Simulation summary

Within r²SCAN+rVV10, tetragonal Al2Te5 in No. 87 is found to have an average electron effective mass of 0.64 m₀.
Within r2SCAN meta-GGA, cubic Ba2YbSeO6 in No. 225 is found to have a zz component of the O electric-field-gradient tensor in its principal axis system of 14.8 ×10²¹ V/m², an EFG asymmetry parameter η at the O site of 0.02, a magnitude of the O quadrupole coupling constant of 9.15 MHz and a highest zero-field quadrupole resonance frequency of the O nuclei of 2.74 MHz.